Calculated properties

We ran GGA-PBE on the (010) surface of FeB-type YNi in Pnma (8.2 Å film) and found that its DOS near E_F (about ±0.2 eV) is 0.767 states/eV per atom.
We ran GGA-PBE on the (010) surface of MnP-type platinum silicide (9.1 Å film) and found that its DOS near E_F (about ±0.2 eV) is 0.373 states/eV per atom.
When the (110) surface of tetragonal AuInSn2 in P4/mmm (7.3 Å film) is calculated with r²SCAN (remark: doubtful), the DOS near E_F (about ±0.2 eV) is 0.475 states/eV per atom.
We ran r²SCAN on rhombohedral PtHg2GaPb2 in R-3m and found that its DOS near E_F (about ±0.2 eV) is 0.360 states/eV per atom.
We ran GGA-PBEsol on the (110) surface of BaCa in Pm-3m (9.8 Å film) and found that its DOS near E_F (about ±0.2 eV) is 1.664 states/eV per atom.
When the (010) surface of PtCu2 in Immm (9.2 Å film) is calculated with r²SCAN, the DOS near E_F (about ±0.2 eV) is 0.501 states/eV per atom.
We ran GGA-PBE on monoclinic W4Mo in C2/m and found that its DOS near E_F (about ±0.2 eV) is 0.489 states/eV per atom.
When hcp Sr in P63/mmc is calculated with GGA-PBE, the DOS near E_F (about ±0.2 eV) is 1.372 states/eV per atom and the mean Fermi velocity ⟨v_F⟩ is 2.497 10⁵ m/s.
We ran PBE+D3(BJ) on the (100) surface of monoclinic CuSn4AuBi4 in C2 (6.6 Å film) (remark: doubtful) and found that its DOS near E_F (about ±0.2 eV) is 0.377 states/eV per atom.
When the (010) surface of monoclinic NiZnS4 in P21/c (11.4 Å film) is calculated with r²SCAN, the DOS near E_F (about ±0.2 eV) is 0.436 states/eV per atom.
We ran GGA-PBEsol on the (100) surface of monoclinic NbReSi4 in C2/m (15.8 Å film) and found that its DOS near E_F (about ±0.2 eV) is 0.383 states/eV per atom.
When the (100) surface of orthorhombic FeBiI in Pmn21 (5.6 Å film) is calculated with GGA-PBEsol (remark: doubtful), the DOS near E_F (about ±0.2 eV) is 0.782 states/eV per atom and the spin polarization near the Fermi level is -21.10 %.
When the (10-11) surface of rhombohedral CoAl4 in R-3m (9.8 Å film) is calculated with GGA-PBE, the DOS near E_F (about ±0.2 eV) is 0.608 states/eV per atom, the spin polarization near the Fermi level is -5.22 % and the largest atomic spin magnetic moment is 0.749 μ_B.
We ran GGA-PBEsol on a (100) film of ScInN2 (about 10 Å thick ({110} on the underlying cubic axes), with Al for the outermost Sc) and found that its DOS near E_F (about ±0.2 eV) is 0.215 states/eV per atom.
We ran GGA-PBE on Mg3Lu in Pm-3m and found that its DOS near E_F (about ±0.2 eV) is 0.752 states/eV per atom and its mean Fermi velocity ⟨v_F⟩ is 5.379 10⁵ m/s.
When AgAlTe2 in R-3m is calculated with r²SCAN, the DOS near E_F (about ±0.2 eV) is 0.265 states/eV per atom and the mean Fermi velocity ⟨v_F⟩ is 4.814 10⁵ m/s.
When the (010) surface of monoclinic HfZr2MoC4 in Cm (6.5 Å film) is calculated with GGA-PBE, the DOS near E_F (about ±0.2 eV) is 0.399 states/eV per atom.
We ran PBE+SOC on a (110) surface slab of titanium dihydride (about 8 Å thick) and found that its DOS near E_F (about ±0.2 eV) is 0.504 states/eV per atom.
We ran LDA on the (001) surface of cubic nickel monosulfide in Fm-3m (18.6 Å film) and found that its DOS near E_F (about ±0.2 eV) is 0.764 states/eV per atom.
When the (110) surface of bcc gold (7.0 Å film) is calculated with PW91, the DOS near E_F (about ±0.2 eV) is 0.311 states/eV per atom.
We ran GGA-PBE on the (11-20) surface of hexagonal Li2Pt in P6/mmm (12.5 Å film) and found that its DOS near E_F (about ±0.2 eV) is 0.259 states/eV per atom.
When the (110) surface of cubic CaHfIrZn in F-43m (4.7 Å film) is calculated with GGA-PBEsol, the DOS near E_F (about ±0.2 eV) is 1.125 states/eV per atom.
We ran vdW-DF-cx on the (010) surface of orthorhombic TiGeSi in Fdd2 (8.6 Å film) and found that its DOS near E_F (about ±0.2 eV) is 0.895 states/eV per atom.
When the (010) surface of orthorhombic Ni2GaBi in Pmc21 (6.0 Å film) is calculated with GGA-PBEsol, the DOS near E_F (about ±0.2 eV) is 0.642 states/eV per atom.
When the (0001) surface of NbCo3 in P63/mmc (4.1 Å film) is calculated with GGA-PBEsol, the DOS near E_F (about ±0.2 eV) is 2.017 states/eV per atom.
We ran r²SCAN on orthorhombic TaNb2N3 in Amm2 (remark: doubtful) and found that its DOS near E_F (about ±0.2 eV) is 0.054 states/eV per atom.
We ran PBE+D3(BJ) on an ultrathin sheet of 1T-tantalum(IV) sulfide (1 layer) and found that its DOS near E_F (about ±0.2 eV) is 0.496 states/eV per atom.
We ran GGA-PBE on the (100) surface of orthorhombic IrNiSi2 in Pmn21 (3.5 Å film) and found that its DOS near E_F (about ±0.2 eV) is 0.707 states/eV per atom.
When the (11-20) surface of sudburyite (PdSb) in P63/mmc (8.2 Å film) is calculated with GGA-PBEsol (remark: doubtful), the DOS near E_F (about ±0.2 eV) is 0.461 states/eV per atom.
When CuO in P42/mmc is calculated with GGA-PBE, the DOS near E_F (about ±0.2 eV) is 0.563 states/eV per atom and the mean Fermi velocity ⟨v_F⟩ is 2.927 10⁵ m/s.
When the (010) surface of orthorhombic IrIn2 in Fddd (10.0 Å film) is calculated with LDA, the DOS near E_F (about ±0.2 eV) is 0.593 states/eV per atom.
We ran GGA-PBEsol on the (110) surface of La2Co3 in Cmce (4.3 Å film) and found that its DOS near E_F (about ±0.2 eV) is 0.877 states/eV per atom, its spin polarization near the Fermi level is 7.09 % and its largest atomic spin magnetic moment is 1.578 μ_B.